DFT results

PBEsol run on Pt2Mo-type Ni2V(001) slab, 11.1 Å film finished: E_vac − EF = 4.48 eV
PBEsol run on Pt3SrBa2Sb3(10-10) slab (space group R32), 4.5 Å film finished: E_vac − EF = 3.16 eV
LDA run on δ-WN (space group P-6m2), (11-20) surface, 10.0 Å film finished: E_vac − EF = 4.77 eV; vs lab value: WN (phase not stated): work function = 5 eV
HSE06 run on SrB6 (space group Pm-3m), (110) surface, 11.8 Å film finished: E_vac − EF = 5.01 eV; vs lab value: SrB6 (Pm-3m): work function = 2.7 eV (effective Richardson value, thermionic emission)